LiZrPdIn intermetallic in F-43m by GGA-PBEsol (remark: without LO-TO splitting) => top zone-centre optical mode 381 cm^-1
ruthenium copper nickel phosphide (Ru4Cu3NiP4) in P-43m, using the Ru4NiPd3P4 cell parameters by SevenNet-0 (machine-learned potential) (remark: without LO-TO splitting) => top zone-centre optical mode 310 cm^-1